Calculated properties

With r²SCAN, we obtain for C49 hafnium disilicide (Cmcm) (anion: Si) an energy change on hydrolysis to give SiH₄ of -2.05 eV per H₂O.